Calculated properties

regular Si-Si bond near the SiO2/Si(001) interface (model 3), 1.6 Å into the Si from interface 1, total charge 0, reaction: Si-Si + HCl → Si-Cl + H-Si by RPBE (remark: one path at one site in one model; not checked against measurements) => energy of the initial state relative to the neutral site alone and HCl in the gas 1.28 eV, energy of the final state relative to the neutral site alone and HCl in the gas 1.88 eV
extra Ta atom in OSG (SiCOH) in which one quarter of the bridges are CH2, charge +3, Fermi level at mid-gap, mean over cells' lowest sites by PBEsol on r²SCAN geometries (remark: not checked against measurements; the glass is a bond-switching model) => solution energy (against bulk Ta) 8.30 eV, solution energy (against a free Ta atom) -0.64 eV
SiC (space group P63mc), wurtzite structure, in shear on (0001) along [1-100], other stresses relaxed by GGA-PBEsol => true shear stress (at 21% shear strain) 26.4 GPa, true shear stress (at 24.5% shear strain) 29.0 GPa, true shear stress (at 28% shear strain) 30.9 GPa, true shear stress (at 31.5% shear strain) 31.8 GPa, true shear stress (at 33.2% shear strain) 31.6 GPa, true shear stress (at 35% shear strain) 29.2 GPa
Y atom occupying an Ta site in amorphous Ta4N, mean over sites by RPBE on r²SCAN geometries (remark: not checked against measurements; a learned potential made the glass; only 2 sites gave a value; sites were chosen for an easy hop of the host's atom) => binding energy to a neighbouring Ta vacancy (positive if they attract) 0.89 eV
zinc-blende GaAs (space group F-43m), N on As's site next to Si on Ga's site, charge 0, spin 1/2, about Cs symmetry, nucleus: Si with 1 N at 1.83 Å and 3 As at 2.45 to 2.46 Å, part of the defect and with the most spin by r²SCAN on HSE06 geometries (remark: this charge is never the stable one; probably depends on the cell's size; the isotropic part lacks core polarization) => isotropic ²⁹Si hyperfine coupling a -330 MHz, axial ²⁹Si hyperfine coupling b (A∥ = a + 2b) -2.18 MHz
cubic rocksalt (B1) ZnS with 33.3% magnesium substitution on the cation sublattice, stress-free, one quasi-random Zn32Mg16S48 cell by r²SCAN+rVV10 => mean Bader charge of Zn 1.05 e, mean Bader charge of Mg 1.70 e, mean Bader charge of S -1.27 e
uncoated beta-Ga2O3(010), ordered monolayer of the thiol C10H5F17S (R-SH → RS* + H*, R = 1H,1H,2H,2H-perfluorodecyl, H* on a surface anion), 2.91 molecules per nm², 2 per cell by rev-vdW-DF2 (remark: this kind of calculation missed its lab check; such tilts were far too large) => mean tilt of the tails from the surface normal 44.5 degrees
RuAl (space group Pm-3m), decohesion between adjacent (311) planes, cut between atomic planes 0.45 Å apart, with Ru outermost on one side and Al on the other by r²SCAN+rVV10 on r²SCAN geometries (remark: not checked against measurements; r2SCAN probably overstates the clean faces' magnetism) => relaxed work of separation (both faces together, in the 1×1 cell) 6.21 J/m², rigid work of separation (both faces together, unrelaxed) 6.56 J/m², peak traction (in rigid separation, estimated at r2SCAN's peak opening) 37.6 GPa
bare Ta(110), reacted N2O (split into N2 (on Ta) and O (on Ta)), coverage 0.81 per nm² by r²SCAN on r²SCAN+rVV10 geometries (remark: other products may be lower) => work function with the adsorbate 4.56 eV
amorphous InGaZnO_x (In/Ga/Zn molar ratio 4/1/1), O atom (bonded to 2 In and 1 Ga; 3.51 Å from the defect) at interstitial H (charge +1; as a hydroxyl; nearest metals Zn at 2.4 Å, Ga at 2.5 Å, In at 2.6 Å, In at 2.8 Å and In at 2.9 Å) by r²SCAN (remark: such values missed their lab check; a learned potential made the glass) => quadrupole coupling C_Q of ¹⁷O 4.57 MHz, field-gradient asymmetry η 0.30
hydroxyl-covered monoclinic HfO2(001) with a bridging OH density of 7.6 × 10¹⁴ cm⁻², F atom (bonded to Xe) of intact adsorbed XeF2, coverage 0.95 per nm² by r²SCAN ΔSCF on r²SCAN+rVV10 geometries (remark: not checked against measurements; at best metastable, as a reacted form is lower) => initial-state part of the F 1s shift (relative to F bonded to Xe in gaseous XeF2) 0.95 eV
Al2O3-covered Si(001), O vacancy (charge 0; 6.7 Å into the amorphous Al2O3 from the interface; nearest its centre are Al at 1.6 Å, Al at 1.6 Å and O at 2.4 Å) in a stack by PBEsol on HSE06 geometries (remark: atoms' shifts narrowly missed their lab check; one small model of the interface; includes a wider rearrangement of the stack) => initial-state Al 2p binding-energy shift caused by the defect (one atom 1.6 Å from the defect's centre, the lower in value of 2 sorts there) -0.68 eV, initial-state Al 2p binding-energy shift caused by the defect (one atom 1.6 Å from the defect's centre, the higher in value of 2 sorts there) -0.31 eV, initial-state O 1s binding-energy shift caused by the defect (one atom 2.4 Å from the defect's centre) 0.08 eV, initial-state O 1s binding-energy shift caused by the defect (one atom 2.5 Å from the defect's centre) 0.46 eV, initial-state O 1s binding-energy shift caused by the defect (one atom 2.7 Å from the defect's centre, the lower in value of 2 sorts there) -0.01 eV, initial-state O 1s binding-energy shift caused by the defect (one atom 2.7 Å from the defect's centre, the higher in value of 2 sorts there) 0.72 eV
two-step thermal ALD of Rh on Rh(111), with a [RhCl(PF3)2]2 dose followed by a N2H4 dose, doses: 10 Pa for 2 s then 100 Pa for 10 s, with 5 s purges by a mean-field microkinetic model on r²SCAN+rVV10//rev-vdW-DF2 (worse than guessing on published processes) (remark: this model missed its lab check; the slab's lower magnetic state isn't used; self-limited growth, with solid Rh2P favoured; not yet steady) => net Rh growth per cycle (400 °C) 1.7 atoms/nm²
TiSi2 (space group Cmcm), Ni on Si's site, the lowest of the inequivalent sites, rich limits set by the pure elements or spontaneous vacancies, ignoring other compounds by PBEsol on r²SCAN geometries (remark: not checked against measurements) => solution energy (Ti-rich, Ni from bulk Ni) -1.48 eV, solution energy (Si-rich, Ni from bulk Ni) -0.48 eV
oxygen interstitial near the heterointerface of an amorphous HfO2 film on amorphous In2O3, 1.7 Å into the amorphous HfO2 from interface 2, bonded to 2 In + 1 O at charge +2, bonded to 2 Hf + 1 In at charge -2 by HSE06 (remark: one site in one model; its depth differs with its charge) => net spin moment (charge state +2) 0.00 μB, length of the O atom's shortest bond, to O (charge state +2) 1.413 Å, intrinsic atomic orbital (IAO) charge of the O atom (charge state +2) -0.43 e
a Si vacancy near the interface of nitrided SiO2 on the polar faces of 4H-SiC, 6.4 Å into the 4H-SiC from interface 2, the C face, (000-1), of 4H-SiC against nitrided SiO2, at a site bonded to 4 C by HSE06 (remark: one site in one model; this method missed its lab check) => transition level above valence band of amorphous SiO2 (-2/-3) 5.05 eV, transition level below conduction band of amorphous SiO2 (-2/-3) 2.42 eV
O dangling bond (backed by one Si) with added H near the interface of SiO2 on Si0.5Ge0.5(001) strained to Si, 5.5 Å into the amorphous SiO2 from interface 1 by HSE06 (remark: one site in one model; a lower structure may be missing; this method missed its lab check) => passivation reaction energy (negative if exothermic) exchanging atoms with H2 molecules (Fermi level at mid-gap of Si0.5Ge0.5) -2.13 eV
monoclinic ZrO2, niobium-gallium pair (Nb_Zr–Ga_Zr), charge -1, spin 1/2, about C1 symmetry, nucleus: Nb with 7 O at 1.99 to 2.28 Å, part of the defect and with the most spin by HSE06 (remark: transition-metal guests' couplings missed their lab check; much of the isotropic part may be the PAW potential's error; the PAW potential put a test molecule's isotropic part far off; the orbital term is left out, and may be large) => isotropic ⁹³Nb hyperfine coupling a -240 MHz
Ge(001) 2×1 surface without co-adsorbates, reaction F* + H* → HF(g) (recombinative desorption) at neighbouring atoms of two dimers in one row (Ge-F and Sn-H), 2.56 nm² cell by transition-state theory on HSE06-D3(BJ)//r²SCAN+rVV10 (remark: r2SCAN+rVV10 missed its lab check on barriers) => log10 of the rate constant of crossing the barrier in s⁻¹ (300 °C) 0.7, log10 of the rate constant of crossing the barrier in s⁻¹ (400 °C) 2.5, log10 of the rate constant of crossing the barrier in s⁻¹ (500 °C) 3.8
polar orthorhombic (Pca21) Hf0.5Zr0.5O2 with N on 3.12% of the anion sites and compensating vacancies on 1.56% of the O sites, (111) film at +2% biaxial strain, one quasi-random Hf16Zr16O61N2 cell, uniform polarization reversal with oxygen crossing the cation planes, through Pbcm by r²SCAN+rVV10 (remark: this method missed its lab check; real films switch at far lower fields) => intrinsic coercive field from the path's steepest slope (forward) 17.7 MV/cm, intrinsic coercive field from the path's steepest slope (backward) 16.9 MV/cm
amorphous In-Ga-Zn oxide (In:Ga:Zn = 2:3:1), Ga atom (neighbours O at 1.83, 1.90, 1.91 and 1.94 Å; H at 1.74 Å; nearest metal In at 3.08 Å; 1.74 Å from the defect) at an O vacancy holding one H (charge +1; as H on metal; the missing O was bonded to 2 In and 2 Ga; nearest metals In at 2.1 Å, Ga at 2.2 Å, Ga at 2.4 Å, In at 2.5 Å and Zn at 2.9 Å) by HSE06 ΔSCF on r²SCAN geometries (remark: not checked against measurements; a learned potential made the glass; without the cell's charged background, about 0.2 eV higher per unit of positive charge) => core-level Ga 2p binding-energy shift (relative to its element's mean in the defect-free film) -0.17 eV
the aqueous equilibrium [RuO(OH)4] + H3PO4 ⇌ [RuO2(H2PO4)(OH)(H2O)] + H2O, ligand, in any protonation state: phosphate by ωB97M-V/SMD//B3LYP-D4 with no outer waters (remark: not checked against measurements, and ωB97M-V/SMD's mean absolute error on binding constants is 9.3 log units; a closed shell was kept, though an open one is lower) => log10 of the equilibrium constant at 25 °C -2.1, standard Gibbs energy of reaction at 25 °C 12.1 kJ/mol
(CH3)3CNH2 adsorbed on Mo(110) precovered with 2.3 acac per nm², 1.75 nm² cell, acac: acetylacetonate by optB88-vdW//rev-vdW-DF2 (remark: the same calculation in rev-vdW-DF2 missed its lab check on clean surfaces; the layer has a lower arrangement that the search missed; the clean surface's cell may differ in width) => change in adsorption energy from the clean surface (positive if weaker) 0.40 eV
gaseous WBrF4 by ωB97X-D3(BJ) => dipole moment 0.29 D
Zn substituting for Al at the (211) twin boundary in θ-CuAl2, one solute atom per 0.74 nm² by RPBE (remark: not checked against measurements) => Rice-Wang change in the work of separation per solute atom (negative if embrittling) (solute at its most stable site on either fracture surface) -0.26 eV
GaN(10-10) slab with each top Ga terminated by a single NH2 and each top N by a single H, O atom (in O2; bonded to O) of reacted O3 (split into H2NO (with NH2 from the slab, with no bond to the surface) and O2 (on Ga)), coverage 1.01 per nm² by HSE06 ΔSCF on r²SCAN+rVV10 geometries (remark: not checked against measurements; other products may be lower; less sure, as electrons probably drifted into a level that the hole pulls down) => core-level O 1s binding-energy shift (relative to O bonded to 2 O in gaseous O3) -11.17 eV
(0001) LaF3 surface, ligand transfer F* + TiBr4 → Br* + TiFBr3, which hands Br to a top La atom (originally bonded to 9 F), 1.33 nm² cell by HSE06-D3(BJ)//r²SCAN+rVV10 (remark: r2SCAN+rVV10 missed its lab check on barriers; a higher saddle may lie on the way; other bonds change too; the saddle may be that of another motion) => activation barrier (from the adsorbed state) 0.30 eV, transition-state energy (relative to the separated reactants) -1.23 eV, reverse barrier (from the adsorbed products) 0.71 eV, overall barrier (largest rise from any state to a later one, desorption included) 1.48 eV
amorphous InGaZnO_x (In/Ga/Zn molar ratio 2/1/2), O atom (neighbours Zn at 1.95 Å (which has 4 O), Zn at 2.00 Å (4 O), Zn at 2.05 Å (5 O), In at 2.34 Å (5 O); 2.66 Å from the defect) at an O vacancy holding one H (charge -1; as H on metal; the missing O was bonded to 1 In, 1 Ga and 1 Zn; nearest metals Ga at 1.8 Å, Zn at 1.9 Å, Zn at 2.5 Å, In at 2.7 Å and Ga at 3.6 Å) by HSE06 on r²SCAN geometries (remark: such values missed their lab check; a learned potential made the glass; it may ionize in a larger cell; metals trap two of the electrons, and in HSE06 such forms are almost never as stable as charge +1) => quadrupole coupling C_Q of ¹⁷O -3.10 MHz, field-gradient asymmetry η 0.58
gaseous MgH(NiPr2), name: (diisopropylamido)hydridomagnesium by binary-encounter-Bethe (BEB) theory on Hartree-Fock orbitals with an ωB97M-V threshold (remark: not checked against measurements) => total electron-impact ionization cross section at 8 eV 0.171 Å², total electron-impact ionization cross section at 10 eV 0.660 Å², total electron-impact ionization cross section at 12 eV 1.42 Å², total electron-impact ionization cross section at 15 eV 3.38 Å², total electron-impact ionization cross section at 20 eV 8.09 Å², total electron-impact ionization cross section at 30 eV 14.9 Å²
decomposition of adsorbed SiH3SiH2 to adsorbed SiH3 and adsorbed SiH2 on Si/Ti-terminated Ti5Si3(0001) by r²SCAN+rVV10//rev-vdW-DF2 (remark: the same calculation in rev-vdW-DF2 missed its lab check; run without spin, with rev-vdW-DF2's change with spin added; the program warned about an electronic state; an earlier saddle may be higher) => activation barrier from the adsorbed reactant 0.65 eV
clean (100) surface of Cu, reaction WCl5 → WCl4* + Cl* (dissociative adsorption), 1.01 nm² cell by transition-state theory on RPBE//r²SCAN+rVV10 (remark: r2SCAN+rVV10 missed its lab check on barriers) => log10 of the rate constant of crossing the barrier in s⁻¹ (from the adsorbed state, 100 °C) 10.1, log10 of the rate constant of crossing the barrier in s⁻¹ (from the adsorbed state, 200 °C) 10.7, log10 of the rate constant of crossing the barrier in s⁻¹ (from the adsorbed state, 300 °C) 11.1, log10 of the rate constant of crossing the barrier in s⁻¹ (from the adsorbed state, 400 °C) 11.4
rutile SnO2, zinc-niobium pair (Zn_Sn–Nb_Sn), charge +1, spin 1, about C1 symmetry, nucleus: Zn with 4 O at 1.93 to 2.22 Å, part of the defect, 2.32 Å from the atom with the most spin by r²SCAN on HSE06 geometries (remark: the isotropic part lacks core polarization) => isotropic ⁶⁷Zn hyperfine coupling a -8.82 MHz, axial ⁶⁷Zn hyperfine coupling b (A∥ = a + 2b) 0.78 MHz